r2SCAN+rVV10 run on PtSSe/SnS2 heterobilayer (PtSSe on top, S-Pt-Se from the bottom) with the top layer slid 1/6 of the long cell diagonal from AbC CbA stacking, sites lettered from the bottom, anions in capitals, strained to a common lattice, AbC AcB is at 1/3 (remark: not checked against measurements) finished: ΔE vs. AbC AcB stacking = 51.59 meV per unit cell, vertical separation between the closest atomic planes of neighboring layers = 3.405 Å, electrostatic potential difference (vacuum above minus vacuum below) = 662.8 mV
LAK on r2SCAN geometries run on amorphous In-Ga oxide (In:Ga = 2:1), O atom (bonded to 2 In and 1 Ga at 1.98 to 2.16 Å), defect-free, quenched sample 4 (remark: such values missed their lab check; a learned potential made the glass) finished: ¹⁷O quadrupolar coupling constant C_Q = 4.16 MHz
r2SCAN run on sapphire (Al2O3), Hf_Al–H_i complex, net spin 1 μB at charge +1 and 0 μB at charge 0 (remark: one charge is never the lowest (negative U); such barriers missed their lab check, and real ones can be far lower) finished: electron capture barrier E_b (classical, CCD, initial charge state q = +1) = 1.50 eV, Marcus-theory energy barrier to electron capture, initial charge +1 = 1.44 eV, classical hole capture barrier at charge 0 from the configuration coordinate diagram = 0.14 eV, activation barrier for capture of a hole at charge 0, Marcus model = 0.09 eV
HSE06 run on F_O in amorphous In-Ga-Zn-O (In:Ga:Zn = 3:1:1), at an O site originally bonded to Zn at 2.07 Å, In at 2.12 Å, In at 2.16 Å, In at 2.22 Å (remark: a learned potential made the glass; not checked against measurements; one site in one model) finished: Fermi level, counted upwards from the conduction band minimum, at which the ion takes two electrons and parts into a neutral O vacancy and a distant ion (charge +1) = 0.69 eV
r2SCAN+rVV10 run on fluorinated monoclinic HfO2(001), with 7.6 bridging F per nm², O atom (bonded to 2 O) of intact adsorbed O3, coverage 0.95 per nm² (remark: one of several forms of this termination; the surface is metastable, as it has a lower form) finished: O-O bond length (min) = 1.25 Å, O-O bond length (max) = 1.28 Å, Δz above the uppermost heavy atom of the adsorbate-free surface = 1.8 Å
TASK on r2SCAN geometries run on F-43m ZnSe containing 3.4×10²⁰ cm⁻³ of N_Se defects (1.56% of Se sites), periodic array of neutral dopants, at the undoped r2SCAN lattice, no spin-orbit coupling (remark: not checked against measurements) finished: Fermi level penetration into the valence band (rigid bands of the pure host, same hole density) = 0.092 eV, DOS at the Fermi level in the rigid-band approximation (undoped host, same hole density) = 5.7e+21 per eV per cm³
r2SCAN on HSE06 geometries run on Si, Te_Si–Va_Si complex, charge 0, spin 1, about C3v symmetry, nucleus: Si with 4 Si at 2.36 to 2.37 Å, 3.97 Å from the atom with the most spin, mean of 6 alike (remark: the ground state is unsure) finished: net unpaired spin inside the atomic Voronoi polyhedron = 0.033 electrons
PBEsol run on OH-terminated α-cristobalite SiO2(101) with 4.9 single Si-OH groups per nm², band of the O-H stretch of weakly hydrogen-bonded OH bonded to Si (the higher in wavenumber of 2 such; one mode per cell) at the reacting site after the step O-SiMe3* + ZnEt2 → O-ZnEt* + SiMe3Et (earlier: SiMe3(NMe2) binds at O-H and loses NMe2 as HNMe2), 1.6 nm² cell (remark: the product may have lower forms) finished: average length of the bonds undergoing the stretching vibration = 0.980 Å
r2SCAN+rVV10 run on bare In0.5Ga0.5As(110), surface As atom (bonded to 2 Ga and In, and to F of the adsorbate; 0.7 Å below the adsorbate-free surface's top heavy atom) beside reacted SF6 (split into F3S (with no bond to the surface), F (on In), F (on As) and F (on Ga)), coverage 0.69 per nm² (remark: the alloy is an ordered stand-in; other products may be lower) finished: smallest bond length d(As–Ga) = 2.44 Å, length of the longest arsenic–gallium bond = 2.52 Å, r(As-In) = 2.68 Å, As–F(ads) bond length = 1.79 Å
r2SCAN+rVV10 on rev-vdW-DF2 geometries run on clean Ti(0001), ordered monolayer of the amine C6H7N (R-NH2 → RNH2*, R = phenyl), 3.85 molecules per nm², 2 per cell (remark: not checked against measurements; r2SCAN+rVV10's magnetism here may be an artefact) finished: substrate workfunction (WF) before SAM deposition = 4.63 eV
HSE06 run on monoclinic ordered Sc0.125Al0.875N (space group Cm, #8), point defect Bi_Sc, an ordered alloy finished: shortest Bi–N bond length, q = -1 = 2.20 Å, magnitude of the Bi displacement from its lattice site for defect charge -1 = 0.32 Å, shortest Bi–N bond length, q = -2 = 2.23 Å, magnitude of the Bi displacement from its lattice site for defect charge -2 = 0.44 Å
LAK on r2SCAN geometries run on amorphous In-Zn mixed oxide with a molar In-to-Zn ratio of 2:1, O atom (bonded to 3 In; to 4 In without the defect; 2.76 Å from the defect) at an O vacancy holding one H (charge +1; as H on metal; the missing O was bonded to 3 In; nearest metals In at 1.7 Å, In at 2.0 Å, In at 3.3 Å, Zn at 3.5 Å and In at 3.6 Å) (remark: such values missed their lab check; a learned potential made the glass; includes a lasting rearrangement of the glass) finished: ¹⁷O quadrupolar coupling constant C_Q = 4.35 MHz
PW6B95-D3(BJ)//ωB97X-D3(BJ) run on the gas-phase insertion SiH2Cl2 + SiHCl → SiH2ClSiHCl2 (remark: the same calculation in ωB97M-V missed its lab check on activation energies) finished: activation enthalpy ΔH‡ at 298 K for the singlet pathway from isolated reactants = -15.2 kJ/mol
r2SCAN+rVV10 run on hydroxylated monoclinic ZrO2(001) with 7.5×10¹⁴ bridging OH/cm², after adsorbing 0.9×10¹⁴ HCl/cm², reaction HCl(g) → HCl(surface, split or whole), 1.07 nm² cell (remark: not checked against measurements) finished: integral reaction energy at this coverage, averaged from zero coverage = -1.59 eV
r2SCAN+rVV10//rev-vdW-DF2 run on splitting of CCCH(O)O* into co-products HCOO* and C2* on the (100) face of iridium (remark: the same calculation in rev-vdW-DF2 missed its lab check) finished: activation barrier relative to the adsorbed reactant = 0.41 eV
r2SCAN+rVV10 on rev-vdW-DF2 geometries run on bare rutile SnO2(110), ordered monolayer of the amine C10H6F17N (R-NH2 → RNH2*, R = 1H,1H,2H,2H-perfluorodecyl), 2.33 molecules per nm², 1 per cell (remark: this kind of calculation missed its lab check; sensitive to the slab's thickness; such changes were mostly too negative) finished: work function change upon coating (vacuum level shift, no band bending) = -1.46 eV
DD-r2SCAN run on 4H-SiC, defect pair of vanadium incorporated on the silicon sublattice and a vacant carbon site, on the hexagonal site of C and the quasi-cubic site of Si, net spin 1 μB at charge +2 and 2 μB at charge +1, in a metastable form at charge +1 finished: configuration coordinate displacement ΔQ for the +2/+1 transition = 1.04 amu^½ Å, maximum atomic displacement between charge states +2 and +1 = 0.11 Å
r2SCAN run on orthorhombic Hf0.5Zr0.5O2 between TiN(111) electrodes, added O atom (bonded to 6 Ti at 2.13 to 2.25 Å; 1.2 Å into the electrode from the electrode's outer plane that the polarization points towards) at O on N's site (1.2 Å into the electrode from the electrode's outer plane that the polarization points towards) in a stack (remark: one small model of the interface; the stack's own moments are left out) finished: ground-state Bader charge of O = -1.48 e
RPBE//rev-vdW-DF2 run on reaction AlH2(dmap)* → AlH(dmap)* + H* on Al-terminated NiAl(100), dmap: 1-dimethylamino-2-propoxide (remark: this method puts whole depositions too far uphill) finished: ΔE of reaction with adsorbates at infinite separation = 0.09 eV
r2SCAN+rVV10 run on H-covered InN(0001)-2×2 with N adatoms, reaction B(C2H5)3(g) + H* → B(C2H5)2* + C2H6(g) (exchange with a surface group; the molecule's C atom bonds to the surface group's H atom, and the rest of the molecule stays on the surface) at a surface N adatom, 1.30 nm² cell finished: Bader charge of reacting N (TS) = -1.60 e, Bader charge of reacting H (TS) = 0.27 e, Bader charge of reacting B (TS) = 2.03 e, Bader charge of reacting C (TS) = -0.39 e
HSE06 on r2SCAN+rVV10 geometries run on rocksalt-structured AlN with 25% of its cation sites taken by Be and 25% by Si, stress-free, one quasi-random Al24Be12Si12N48 cell (remark: the same calculation in r2SCAN+rVV10 missed its lab check) finished: total energy relative to the wurtzite structure = 533.6 meV per formula unit
HSE06 run on monoclinic Ga2O3, Ti_Ga–Zn_Ga complex, charge +1, spin 1/2, on the Ga site with 4 O at a mean 1.84 Å and the Ga site with 6 O at a mean 2.00 Å, about C1 symmetry, nucleus: Zn with 4 O at 1.90 to 1.99 Å, part of the defect, 1.99 Å from the atom with the most spin (remark: the isotropic part lacks core polarization) finished: a_iso(⁶⁷Zn) = -10.5 MHz, axial component (A∥ − A_iso)/2 of the ⁶⁷Zn hyperfine tensor = -1.16 MHz
PBEsol with a finer k-mesh on r2SCAN+rVV10 geometries run on short-circuited Cu(111)/wurtzite Zn0.67Mg0.33O(0001)/Cu(111) capacitor, 8 cation planes thick, ordered alloy with zigzag chains of the rarer cation, fcc Cu strained to fit the film, abrupt single-domain model (remark: the same calculation in r2SCAN+rVV10 missed its lab check; a band edge is near the Fermi level in r2SCAN+rVV10, so carriers may spill into the film; includes any change in the interface's bonding) finished: electron barrier change ΔΦ_n upon polarization switching (away from the electrode minus toward it) = -0.22 eV
ωB97M-V//ωB97X-D3(BJ) run on gas-phase dissociation MoO2Cl2(thf)⁻ (in loosely held pieces) → MoOCl2(thf)⁻ (as loosely held pieces) + O, thf: tetrahydrofuran (remark: not checked against measurements) finished: dissociation energy at 0 K = 6.36 eV
transition-state theory on r2SCAN+rVV10 run on SiOCN (amorphous, 11 at% H, model formula Si40O40N18C10H14), reaction Si-O + HCl → Si-Cl + H-O of one molecule with one Si-O bond, at one 1.6 Å bond picked as typical, with the attacked Si bonded to 4 O, and the leaving O to 2 Si at an angle of 142° to the bond (remark: not checked against measurements; the glass is a bond-switching model; the attacked bond doesn't fully break; no tunnelling or back reaction) finished: base-10 logarithm of the ZPE-inclusive rate prefactor in s⁻¹ at 900 °C = 11.8
RPBE//rev-vdW-DF2 run on SiH2(CH3)2(ads) → SiH(CH3)2(ads) + H(ads) on the Pt(111) surface (remark: it probably has a faster way to split; no saddle was found on the path; a reactant or product has no intact minimum) finished: barrier along the proposed path, relative to the gas-phase reactant = 0.26 eV
HSE06 run on AlN, Li_Al–Zn_Al complex, charge -1, spin 1, about Cs symmetry, nucleus: Zn with 4 N at 1.98 to 2.04 Å, part of the defect, 3.16 Å from the atom with the most spin finished: ⁶⁷Zn quadrupolar coupling constant C_Q = 13.1 MHz, quadrupolar asymmetry parameter η_Q = 0.63, net unpaired spin inside the atomic Voronoi polyhedron = 0.017 electrons, s-orbital spin population in the atom's PAW sphere = -0.006 electrons, atomic p spin population ρ_p (PAW sphere) = -0.002 electrons, N_d↑ − N_d↓ in the atom's PAW sphere = 0.028 electrons
r2SCAN run on Mo Σ7 (321)[-111] symmetric tilt GB (bcc) containing Mn, substituting for Mo 1.8 Å from the boundary plane, one solute atom per 0.93 nm² (remark: this method missed its lab check) finished: segregation energy from substitutional solution in bulk molybdenum (negative when the solute is bound) = -0.36 eV
r2SCAN run on ZrB2 (space group P6/mmm), added Mn atom, having taken the site of one B, which it pushed off finished: μ(Mn) = 2.01 μ_B, relaxation volume = 23.7 Å3, nearest Mn–B separation = 1.93 Å
LAK on r2SCAN geometries run on amorphous In-Zn mixed oxide with a molar In-to-Zn ratio of 1:2, O atom (bonded to 3 In and 1 Zn at 2.07 to 2.31 Å), defect-free, quenched sample 5 (remark: such values missed their lab check; a learned potential made the glass) finished: ¹⁷O quadrupolar coupling constant C_Q = -2.33 MHz
r2SCAN run on GaN, Sn_Ga–Va_N complex, in its lowest form at each charge (remark: not checked against measurements) finished: E(2+/+) - E_VBM = 1.88 eV, ∂(ε(+2/+1) − E_VBM)/∂P = -13 meV/GPa, rate of change with pressure of E_C − E_T for the (+2/+1) level = 48 meV/GPa
LAK on r2SCAN geometries run on amorphous In-Ga-Zn oxide (In:Ga:Zn = 1:2:1), 99 O atoms, defect-free, quenched sample 6 (remark: such values missed their lab check; a learned potential made the glass) finished: average magnitude of the ¹⁷O quadrupole coupling constant C_Q over all O atoms = 4.07 MHz, mean absolute ¹⁷O C_Q of the 71 OM3 sites (M = metal) = 4.64 MHz, mean absolute ¹⁷O C_Q of the 28 OM4 sites (M = metal) = 2.60 MHz